Compound; Symmetry; System; Functional; 0–0 transition energy for electron capture starting from charge state 0 [eV]; Franck-Condon shift dFC for capture of an electron by a center of charge 0 [eV]; avg. phonon energy (e⁻ capture at q = 0) [meV]; S (Huang–Rhys, lower bound) for e⁻ capture at q = 0; Classical NMP barrier (e⁻ capture, initial charge state 0) [eV]; Luminescence band maximum for radiative capture of an electron by the defect with charge 0 [eV]
barium calcium tungstate (Ba2CaWO6); I4/m; potassium at the barium position; r2SCAN with HSE06 band edges; 3.36; 1.46; 52; 28.3; 0.62; 1.90